Formula & System & Functional & Remark & Result \\
\hline
gas-phase silylation Ru(C2H5)Cp(CO)2 + SiHCl3 → Ru(SiCl3)Cp(CO)2 + C2H6 & - & transition-state theory with Eckart tunneling on ωB97M-V//ωB97X-D3(BJ) & not checked against measurements; part of the path wasn't followed, so the barrier may be higher & log10 of the reaction probability per collision (100 °C, high-pressure limit) -26.6; log10 of the reaction probability per collision (200 °C, high-pressure limit) -22.2; log10 of the reaction probability per collision (300 °C, high-pressure limit) -19.4; log10 of the reaction probability per collision (400 °C, high-pressure limit) -17.3 \\
amorphous InGaZnO4 (cooled at 270 K/ps) & hydroxyl's H at interstitial H (charge +1) & r2SCAN & such values missed their lab check, which had only other elements; a learned potential made the glass; some sites include a lasting rearrangement of the glass & size of the quadrupole coupling C_Q of ²H (mean over the 6 sites where its O is bonded to 1 In, 1 Ga and 1 Zn) 0.235 MHz; size of the quadrupole coupling C_Q of ²H (mean over the 5 sites where its O is bonded to 1 In and 2 Zn) 0.244 MHz \\